Calculated properties

r2SCAN run on ZrTi3N4 (space group Pmmm), Hf substituting for Ti (site 1 of 2), 1 in 12 finished: DOS within ~0.4 eV of EF = 0.388 states/eV per atom
HSE06 run on (110)-oriented Fe5AlSi4 surface (space group P4/mmm), 7.8 Å thick finished: DOS within ~0.2 eV of EF = 0.191 states/eV per atom
HISS run on In3SbTe2 (IST) (space group P-3m1), (10-10) facet, 11.2 Å thick (remark: doubtful: this k-mesh is coarse for a metal) finished: electron work function = 4.54 eV
r2SCAN run on BaFeSi3, (100)-oriented film, slab thickness of about 8 Å, surface indexed in the ordered cell finished: DOS within ~0.2 eV of EF = 0.430 states/eV per atom, electron spin polarization in an energy window around EF = -35.73 %, maximum local spin moment = 2.684 μ_B
r2SCAN run on ordered Mg0.25Cd0.75O (space group Cmmm), V_Mg⁰ defect, 32 atoms/cell finished: average nearest-neighbor outward relaxation at the defect site = 0.252 Å, maximum change in position of a host atom = 0.254 Å
N12 run on (110)-oriented TaRh8 surface (space group I4/mmm), 11.4 Å thick (remark: doubtful: it includes the strain energy of another functional's geometry) finished: surface energy per unit area = 2.40 J m⁻²
PBEsol run on LaCe3Ni4Bi4 (space group P-43m) finished: cell volume per atom = 23.2 Å^3/atom
LAK run on RbCdBiBr5Cl (space group P1) (remark: doubtful: it includes the strain energy of another functional's geometry) finished: formation energy per atom = -1.39 eV atom⁻¹